Calculated properties

DD-RSH-CAM run on o-hafnium oxide in #29, substitutional Se impurity at the O site, on the 4a site with 3 Hf + 1 O neighbours at a mean 2.21 Å (remark: this charge state isn't settled) finished: distance from the Se atom to its nearest neighbour, Hf (charge -4) = 2.46 Å, displacement of the Se atom from the lattice site (charge -4) = 0.44 Å